Computed values

Calculations on an O atom (bonded to 3 Ga; to 4 Ga without the defect; 2.85 Å from the defect) at an O vacancy holding two H (charge +2; as one H on metal and a hydroxyl; the missing O was bonded to 3 Ga; nearest metals Ga at 1.8 Å, Ga at 1.8 Å, Ga at 2.3 Å, Ga at 2.9 Å and Ga at 3.3 Å) in amorphous Ga$_2$O$_3$ with DFT-r2SCAN (remark: such values missed their lab check; a learned potential made the glass; the sign means little, as η is near 1) yield a ¹⁷O quadrupolar coupling constant C_Q of -4.34 MHz and a quadrupolar asymmetry of 0.95.
With DFT-r2SCAN, we obtain for Y-doped tetragonal (P42/nmc) HfO$_2$ with Y on 12.5% of cation sites and compensating vacancies on 3.12% of O sites (epitaxially strained to the (001) plane of the polar phase at -2% biaxial strain, in its own lowest-energy orientation, single Hf$_{28}$Y$_4$O$_{62}$ SQS) (remark: not checked against measurements; the tetragonal cell is distorted, and is tetragonal only on average) a min(a$_{pc}$, b$_{pc}$, c$_{pc}$) of 4.967 angstrom, a b$_{pc}$ (a$_{pc}$ ≤ b$_{pc}$ ≤ c$_{pc}$) of 5.156 angstrom and a longest pseudocubic lattice parameter of 5.188 angstrom.
With r2SCAN+rVV10, we obtain for Co_5/SiO$_2$(101) (α-cristobalite, 4.9 NH$_2$ nm⁻²) (lowest-energy structure found, unreacted with the surface) (remark: this method missed its lab check; may include a change of the surface itself; the surface is metastable, as it has a lower form) an energy released per atom when isolated adatoms aggregate into the cluster (positive if exothermic) of 1.04 eV and an E$_{bind}$ per atom, free-atom reference (positive = stable) of 2.56 eV.
With rev-vdW-DF2, we obtain for the HI* to H* + I* step over Al-terminated D023 ZrAl$_3$(110) an I-H bond length in the transition state (breaking bond) of 1.78 angstrom, a ν$_{imag}$ of the transition state (magnitude, slab frozen) of 12 cm^-1, a transition-state net Bader charge of the adsorbate of -0.30 e and a zero-point energy contribution to the forward activation barrier of -0.01 eV.
Calculations on the reaction Ru(C2H5)Cp(CO)2* → Ru(C2H4)Cp(CO)2* + H* on Ru(10-15) precovered with 8.9 O per nm² (periodic surface cell of 1.69 square nanometres) with harmonic transition-state theory on r2SCAN+rVV10//rev-vdW-DF2 (remark: the same calculation in rev-vdW-DF2 missed its lab check on clean surfaces' barriers; the layer rearranges into a higher form than its reference, and a lower one may exist; the layer has a lower arrangement that the search missed; the search may have missed a lower arrangement of the layer; may be too fast, as any rise to the separated fragments isn't counted; further bonds break past the saddle) yield a decadic logarithm of the forward rate coefficient in s⁻¹ at 200 °C of -1.1, a decadic logarithm of the forward rate coefficient in s⁻¹ at 300 °C of 1.3 and a decadic logarithm of the forward rate coefficient in s⁻¹ at 400 °C of 2.9.
With PBE0-D3(BJ) on r2SCAN+rVV10 geometries, we obtain for the reaction Sr-O + H2 → Sr-H + H-O of one molecule with one Sr-O bond in amorphous SrTiO3 (at one 2.55 Å bond picked for a low transition state, with the attacked Sr bonded to 8 O, and the leaving O to 2 Ti and 2 Sr at angles of 99°, 118° and 155° to the bond) (remark: not checked against measurements; a learned potential made the glass; other bonds change too; the search is unsure in glasses with a metal) an energy of the pre-reaction complex relative to the gas-phase molecule and the bare glass of 0.20 eV.
With DFT-HSE06, we obtain for an In vacancy near the interface of HfO2 on In-terminated InAs(001) (6.7 Å into the InAs from interface 2, the lower cation-terminated (001) face of InAs against HfO2, at a site bonded to 4 As) (remark: one site in one model; the defect moves or rebonds away from this site; this method missed its lab check) a U_eff (q = +2) of -0.88 eV and a U_eff (q = +1) of 1.14 eV.
Calculations on a Zr atom (in C6H18N3Zr; bonded to 3 N, and to 3 O of the surface) of the adsorbed product of the step Zr(NMe2)4 → Zr(NMe2)3* + NMe2* on clean m-HfO$_2$($\bar{1}$11) (at a coverage of 0.76/nm²) with HSE06 ΔSCF on r2SCAN+rVV10 geometries (remark: not checked against measurements; the product may have lower forms; less sure for a transition metal in a compound) yield a Zr 3d5/2 CLS relative to Zr bonded to 4 N in gaseous TDMAZ of 1.10 eV.
Calculations on an O atom (bonded to 4 In; 2.82 Å from the defect) at interstitial H (charge -1; as a hydroxyl; nearest metals In at 2.5 Å, In at 2.7 Å, In at 2.8 Å, In at 2.9 Å and In at 2.9 Å) in amorphous In$_2$O$_3$ with DFT-r2SCAN (remark: not checked against measurements; a learned potential made the glass; it may ionize in a larger cell; metals trap two of the electrons, and in HSE06 such forms are almost never as stable as charge +1; includes a lasting rearrangement of the glass; without the cell's charged background, about 0.2 eV higher per unit of positive charge; with the core hole its sign may differ) yield an initial-state oxygen 1s core-electron binding energy minus its mean value in the film without defects of 0.10 eV and an O 1s binding energy shift in the initial-state approximation, relative to the same atom without the defect of -0.13 eV.
Calculations on the gas-phase protonolysis CpNi(NO) + HCOOH → Ni(HCOO)(NO) + CpH with r2SCAN-D4//ωB97X-D3(BJ) (remark: the same calculation in ωB97M-V missed its lab check on transition metals' reaction enthalpies; spin-contaminated) yield a Δ$_r$H(298 K) of 89.7 kJ/mol.
With DD-r2SCAN, we obtain for vanadium in an interstitial position complexed with substitutional Au in diamond cubic Si (lowest-energy configuration for each charge state) (remark: the spin is unsure) a charge-state transition level (0/-1) referenced to the VBM of 0.72 eV, a pressure coefficient of the (0/-1) transition level relative to the valence band maximum of -3 meV/GPa and a ∂(E$_{CBM}$ − ε(0/-1))/∂P of -14 meV/GPa.
Calculations on the point defect Mo$_{Sc}$ in AlSc (Pm$\bar{3}$m) with optB86b-vdW on r2SCAN geometries yield a μ(Mo) of 0 μB.
Calculations on N-on-O substitution close to the Al$_2$O$_3$/Al$_{0.25}$Ga$_{0.75}$N(0001) heterointerface (amorphous Al$_2$O$_3$ on Al$_{0.25}$Ga$_{0.75}$N(0001) (Ga face), interface no. 1, 4.7 Å from the interface into the Al$_2$O$_3$, site with 3 Al nearest neighbours) with DFT-HSE06 (remark: one site in one model; this method missed its lab check) yield an isotropic part of the 14N hyperfine tensor at the atom with the largest spin, charge state 0 of 22.1 MHz.
With transition-state theory on r2SCAN+rVV10, we obtain for the reaction Si-O + CH3OH → Si-OCH3 + H-O of one molecule with one Si-O bond in amorphous Si$_{28}$B$_6$P$_4$O$_{75}$ (BPSG, 3 B : 2 P : 14 Si) (single typical site: bond length 1.61 Å, Si under attack with 4 O neighbors, departing O with 2 Si neighbors and a bond angle of 137°) (remark: not checked against measurements; the glass is a bond-switching model; the highest of 2 saddles; no tunnelling or back reaction) a common logarithm of the preexponential factor A in s⁻¹ (T = 900 °C, zero-point contribution included) of 13.2.
With G0W0@ωB97X-D3(BJ)//ωB97X-D3(BJ), we obtain for gaseous Pt(CO)3(PMe3) (name: tricarbonyl(trimethylphosphine)platinum) (remark: not checked against measurements) an E$_B$ of occupied level 7 (numbered from the HOMO, degenerate levels grouped) of 14.6 eV, an E$_B$ of occupied level 8 (numbered from the HOMO, degenerate levels grouped) of 15.3 eV, an E$_B$ of occupied level 9 (numbered from the HOMO, degenerate levels grouped) of 15.4 eV, an E$_B$ of occupied level 10 (numbered from the HOMO, degenerate levels grouped) of 15.7 eV, an E$_B$ of occupied level 11 (numbered from the HOMO, degenerate levels grouped) of 16.3 eV and an E$_B$ of occupied level 12 (numbered from the HOMO, degenerate levels grouped) of 18.4 eV.
With r2SCAN-D4/SMD//B3LYP-D4 with no outer waters, we obtain for the aqueous conversion of [Cu(C3H4N2)3(H2O)2]²⁺ (square pyramidal, doublet, ligand bound by 3 ring N, protonated at ring N ×3) to [Cu(C3H4N2)3(H2O)3]²⁺ (octahedral, doublet, ligand bound by 3 ring N, protonated at ring N ×3) (balanced by liquid water; ligand, in any protonation state: imidazole) (remark: not checked against measurements) a ΔG⦵ at 25 °C of 6.7 kJ/mol.
Calculations on diffusion of the pair of substitutional Ta and a vacancy on Ni sites along the Σ3 (112)[1-10] symmetric tilt grain boundary in CsCl-type NiAl with RPBE (remark: not checked against measurements) yield an E$_{segr}$ vs the same defect in bulk NiAl (<0 = bound) of -0.84 eV.
Calculations on a Zn atom (bonded to 5 O; 2.81 Å from the defect) at an O vacancy holding two H (charge +2; as one H on metal and a hydroxyl; the missing O was bonded to 2 Ga and 1 Zn; nearest metals Ga at 1.7 Å, Zn at 2.1 Å, Ga at 2.9 Å, Ga at 3.1 Å and Zn at 3.3 Å) in amorphous In-Ga-Zn-O (In:Ga:Zn = 1:2:1) with DFT-r2SCAN (remark: not checked against measurements; a learned potential made the glass; includes a lasting rearrangement of the glass; without the cell's charged background, about 0.2 eV higher per unit of positive charge; with the core hole its sign may differ) yield an initial-state zinc 1s core-electron binding energy minus its mean value in the film without defects of -0.18 eV and a Zn 1s binding energy shift in the initial-state approximation, relative to the same atom without the defect of 0.33 eV.
Calculations on Ir(CH$_2$CHCH$_2$)$_3$* + O* → Ir(CH$_2$CHCH$_2$)$_2$* + CH$_2$CH(CH$_2$)O* over Ir(211) at an O precoverage of 7.7 per nm² (periodic surface cell of 1.82 square nanometres) with rev-vdW-DF2 (remark: the barrier may be too low, as DFT didn't follow the whole path; DFT didn't follow the whole path) yield an Ir-C bond length in the transition state (breaking bond) of 2.20 angstrom, a C-O bond length in the transition state (forming bond) of 2.19 angstrom, a ν$_{imag}$ of the transition state (magnitude, slab frozen) of 118 cm^-1, a transition-state net Bader charge of the adsorbate of -0.20 e and a zero-point energy contribution to the forward activation barrier of -0.09 eV.
Calculations on Mg at the coincidence interface of Ir(111) with bcc Ta(110) (solute on the most compressed Ir site, 1 solute per 0.77 nm², 6:5 surface-cell match, 19.5° rotation, Ta strained 0.8% and -1.3%) with DFT-r2SCAN (remark: not checked against measurements; an idealized interface, with no sites tried inside the Ta) yield a ΔE$_{seg}$ (bulk Ir substitutional reference, negative = exothermic segregation) of -0.09 eV.
With r2SCAN+rVV10, we obtain for an α-In2Se3-type monolayer of AlInTe3 (Te-Al-Te-In-Te from the bottom) (relaxed from a polar start, fourfold metal below and sixfold above) (remark: not checked against measurements; another form is lower than the polar one) a valence band edge position E$_V$ relative to E$_{vac}$ above the slab (at 0.23 of the path from Γ to M) of -5.657 eV and an E$_{CBM}$ at M w.r.t. the vacuum above the top surface of -4.771 eV.
With rev-vdW-DF2, we obtain for the sublimation Ga2(C7H10F6NO2)2(Me)4(s) → Ga2(C7H10F6NO2)2(Me)4(g) (C7H10F6NO2 has SMILES COCCNCC([O-])(C(F)(F)F)C(F)(F)F) (molecular crystal, space group P21/c, Z = 2 in the primitive cell, hypothetical structure based on the In analogue) (remark: this method missed its lab check on differences between like compounds; the molecule's bonds changed as the crystal relaxed, so its structure may be wrong) a Δ_subE_ZPE of -4.5 kJ/mol.
Calculations on an O atom (bonded to 3 In and 1 Zn at 1.89 to 2.32 Å) in amorphous In-Ga-Zn-O (In:Ga:Zn = 3:1:1) (no defects, quench #6) with DFT-r2SCAN (remark: such values missed their lab check; a learned potential made the glass) yield a ¹⁷O quadrupolar coupling constant C_Q of 1.79 MHz and a quadrupolar asymmetry of 0.78.
Calculations on a surface W atom (bonded to 10 W, and to 2 F of the adsorbate; 0.1 Å above the adsorbate-free surface's top heavy atom; one of 2 alike) beside reacted SF4 (split into S (on W) and 4 × F (on W)) on bare W(110) (coverage 0.88 per nm²) with r2SCAN ΔSCF on r2SCAN+rVV10 geometries (remark: its lab check passed, but had no case like this; other products may be lower) yield a W 4f7/2 core-level binding energy relative to E$_F$ (calibrated against one experimental peak) of 31.52 eV, a XPS chemical shift of W 4f7/2 from the substrate component of 0.13 eV, an initial-state contribution to the W 4f7/2 core-level shift relative to the substrate peak of 0.30 eV and a relaxation contribution to the W 4f7/2 chemical shift with respect to the substrate peak of -0.17 eV.